[HSE06@PBE] AlN [F-43m], (110) surface, 10.8 Å film: ionization energy = 6.47 eV; vs experiment: AlN (P63mc): ionisation energy 9.5 eV (air-exposed epitaxial film, unchanged after sputter and anneal, synchrotron ARUPS)
[HSE06] Al2CS [R3m], (11-20) facet, film 5.2 angstroms in thickness (remark: doubtful: the step to a band edge, which was taken from another method's bands, may not hold here): ionization energy = 4.85 eV
[r2SCAN+D3(BJ)-ATM] tantala (Ta2O5) [Cmmm], (010) facet, film 19.5 angstroms in thickness: ionization energy = 5.89 eV
[r2SCAN] vanadium tetrafluoride (VF4), antimony atom occupying a vanadium lattice site (Sb(V)) in a sheet, substitution level 1/4: ionization energy = 6.68 eV
[PBEsol] Cd2MgS3 [P3m1], (11-20) facet, film 8.2 angstroms in thickness: ionization energy = 6.17 eV
[HSE06] SnO, sheet: ionization energy = 5.91 eV
[LDA] lithium thiophosphate (Li3PS4) [I-42m], (100) facet, film 8.4 angstroms in thickness: ionization energy = 5.60 eV
[WC] InGaS2 [Pmn21], (100) facet, film 3.8 angstroms in thickness: ionization energy = 5.68 eV
[PBE] Ge4H, freestanding sheet: ionization energy = 4.41 eV
[LDA] rutile GeO2 [P42/mnm], (110) surface, 6.3 Å film: ionization energy = 8.37 eV
[PBE] α-PbO2-type tin dioxide, (100) facet, film 9.6 angstroms in thickness: ionization energy = 7.91 eV; vs experiment: SnO2 (P42/mnm): ionisation energy 7.9 eV
[vdW-DF] Mo2TeS3 [Cm], freestanding sheet, layer count 2 (remark: doubtful): ionization energy = 4.16 eV
[PBEsol] ferroelectric lithium niobate, (11-20) facet, film 10.1 angstroms in thickness: ionization energy = 7.17 eV
[PBE] CdHgZnTe3 [Imm2], (010) facet, film 11.4 angstroms in thickness: ionization energy = 5.07 eV
[PBE0@PBE] gallium phosphide (GaP), (110) surface slab, roughly 10 angstroms thick: ionization energy = 6.09 eV
[r2SCAN] SnSi2Ge3 [Imm2], (010) facet, hydrogen-terminated film, 6.1 Å thick: ionization energy = 4.37 eV